Computed values

At the LAK level, B2 NiAl in Pm-3m (+3% shear strain between [110] and [001]) shows a DOS within ~0.2 eV of EF of 0.434 states/eV per atom, a Fermi velocity averaged over the Fermi surface of 6.714 10⁵ m/s, an E_strain of 4.689 meV per atom and a tangential stress of 4.108 GPa.

According to hybrid DFT (HSE06), TlScF₆ in No. 148 (P = 20 GPa) has a lattice parameter a of 4.757 angstrom, a c-axis length of 14.06 angstrom, a density of 6.568 g/cm³, an average nearest-neighbor distance of 1.976 angstrom, a minimum distance from Sc to its nearest neighbors of 1.959 angstrom and a d_max from Sc to its first coordination shell of 1.959 angstrom.